Calculated properties

1. monoclinic GeSi₇ in No. 8, under biaxial strain of -0.8% in the (010) plane: DFT (LDA) electron effective mass 0.26 m_0